{"compound": "Ru(PF2)(PF3)2* → Ru(PF3)2* + PF2* on Ru(0001)", "method": "rev-vdW-DF2", "dTS(Ru-P), breaking bond [angstrom]": 3.39, "absolute value of the transition-state imaginary frequency, frozen slab [1/cm]": 24, "net adsorbate charge at the transition state from Bader analysis [e]": -0.25, "ZPE correction to Ea,fwd [eV]": -0.01}
{"compound": "dissociation step RuH2(PF3)2(a) → RuH2(PF3)(a) + PF3(a) on the Al-terminated RuAl(100) slab with extra Al preadsorbed at an areal density of 7.4 nm⁻²", "system": "simulation cell of 1.07 nm² in the surface plane", "method": "rev-vdW-DF2", "dTS(Ru-P), breaking bond [angstrom]": 2.94, "absolute value of the transition-state imaginary frequency, frozen slab [1/cm]": 53, "net adsorbate charge at the transition state from Bader analysis [e]": -3.06, "ZPE correction to Ea,fwd [eV]": -0.05}